DFT results

At the r²SCAN level, an O atom (bonded to 3 Ga at 1.83 to 1.93 Å) in amorphous InGaZnO4 with a low mass density of 4.75 g cm⁻³ (defect-free, quenched sample 3) (remark: such values missed their lab check; a learned potential made the glass) shows a nuclear quadrupole coupling constant C_Q of ¹⁷O of 4.86 MHz and a ηQ of 0.15.